Calculated properties

[optB86b-vdW] stack of MoSe2, MoSe2 and WSe2 (bottom to top) in AbA BcB AbA stacking, sites labeled bottom to top, uppercase for anions and lowercase for cations, strained to the same lattice parameter (remark: not checked against measurements): interplanar spacing across the van der Waals gap between layers 1 and 2 from the bottom = 3.166 Å, interplanar spacing across the van der Waals gap between layers 2 and 3 from the bottom = 3.179 Å
[r2SCAN+rVV10] 5-layer stack of MoS2 in AbA CaC AbA BaB AbA stacking, bottom-up stacking notation, uppercase anions: interplanar spacing across the van der Waals gap between layers 1 and 2 from the bottom = 3.099 Å, interplanar spacing across the van der Waals gap between layers 2 and 3 from the bottom = 3.090 Å, interplanar spacing across the van der Waals gap between layers 3 and 4 from the bottom = 3.110 Å, interplanar spacing across the van der Waals gap between layers 4 and 5 from the bottom = 3.119 Å
[rev-vdW-DF2] multilayer WS₂ (N = 5) with layer sequence AbA BcB AbA BaB AcA, bottom-up stacking notation, uppercase anions (remark: not checked against measurements): interplanar spacing across the van der Waals gap between layers 1 and 2 from the bottom = 3.051 Å, interplanar spacing across the van der Waals gap between layers 2 and 3 from the bottom = 3.050 Å, interplanar spacing across the van der Waals gap between layers 3 and 4 from the bottom = 3.056 Å, interplanar spacing across the van der Waals gap between layers 4 and 5 from the bottom = 3.051 Å
[r2SCAN+rVV10] 5-layer stack of BN in Ab Ba Ac Ba Ab stacking, bottom-up stacking notation, uppercase anions: interplanar spacing across the van der Waals gap between layers 1 and 2 from the bottom = 3.285 Å, interplanar spacing across the van der Waals gap between layers 2 and 3 from the bottom = 3.261 Å, interplanar spacing across the van der Waals gap between layers 3 and 4 from the bottom = 3.261 Å, interplanar spacing across the van der Waals gap between layers 4 and 5 from the bottom = 3.285 Å
[optB86b-vdW] 5-layer MoSe₂ with AbA BcB CaC AbA BcB stacking, bottom-up stacking notation, uppercase anions (remark: not checked against measurements): interplanar spacing across the van der Waals gap between layers 1 and 2 from the bottom = 3.168 Å, interplanar spacing across the van der Waals gap between layers 2 and 3 from the bottom = 3.168 Å, interplanar spacing across the van der Waals gap between layers 3 and 4 from the bottom = 3.168 Å, interplanar spacing across the van der Waals gap between layers 4 and 5 from the bottom = 3.168 Å
[r2SCAN+rVV10] 5-layer stack of WSe2 in AbA BcB CaC BcB CaC stacking, bottom-up stacking notation, uppercase anions: interplanar spacing across the van der Waals gap between layers 1 and 2 from the bottom = 3.276 Å, interplanar spacing across the van der Waals gap between layers 2 and 3 from the bottom = 3.269 Å, interplanar spacing across the van der Waals gap between layers 3 and 4 from the bottom = 3.270 Å, interplanar spacing across the van der Waals gap between layers 4 and 5 from the bottom = 3.278 Å
[DFT-LDA] stack of α-In2Se3-type Ga2Se3 (fourfold side up), α-In2Se3-type Ga2Se3 (fourfold side up) and α-In2Se3-type Ga2Se3 (fourfold side down) (bottom to top) in AcBbA BaCcB CaAbC stacking, bottom-up stacking notation, uppercase anions (remark: not checked against measurements; rough, as the gap is nearly or fully closed): interplanar spacing across the van der Waals gap between layers 1 and 2 from the bottom = 3.090 Å, interplanar spacing across the van der Waals gap between layers 2 and 3 from the bottom = 3.099 Å
[DFT-LDA] 5-layer stack of GaSe in AbbA BccB AbbA BccB AbbA stacking, bottom-up stacking notation, uppercase anions (remark: not checked against measurements): interplanar spacing across the van der Waals gap between layers 1 and 2 from the bottom = 3.096 Å, interplanar spacing across the van der Waals gap between layers 2 and 3 from the bottom = 3.094 Å, interplanar spacing across the van der Waals gap between layers 3 and 4 from the bottom = 3.094 Å, interplanar spacing across the van der Waals gap between layers 4 and 5 from the bottom = 3.096 Å
[optB86b-vdW] 4-layer stack of H-MoTe2 in AbA CaC AbA BaB stacking, bottom-up stacking notation, uppercase anions (remark: not checked against measurements): interplanar spacing across the van der Waals gap between layers 1 and 2 from the bottom = 3.452 Å, interplanar spacing across the van der Waals gap between layers 2 and 3 from the bottom = 3.454 Å, interplanar spacing across the van der Waals gap between layers 3 and 4 from the bottom = 3.406 Å
[optB86b-vdW] AbA CaC AbA-stacked MoS₂/WS₂/MoS₂ heterotrilayer, sites labeled bottom to top, uppercase for anions and lowercase for cations, strained to the same lattice parameter (remark: not checked against measurements): interplanar spacing across the van der Waals gap between layers 1 and 2 from the bottom = 3.054 Å, interplanar spacing across the van der Waals gap between layers 2 and 3 from the bottom = 3.054 Å
[DFT-LDA] a 4-layer stack of InSe in AbbA BccB CbbC AccA stacking, sites lettered from the bottom, anions in capitals (remark: not checked against measurements): interplanar spacing across the van der Waals gap between layers 1 and 2 from the bottom = 2.875 Å, interplanar spacing across the van der Waals gap between layers 2 and 3 from the bottom = 2.952 Å, interplanar spacing across the van der Waals gap between layers 3 and 4 from the bottom = 2.875 Å